Computed values

Formula; Space group; System; Method; Volume [Å³ per atom]
MgZn4O5; Immm; +2% biaxial strain in the (001) plane; r2SCAN; 9.9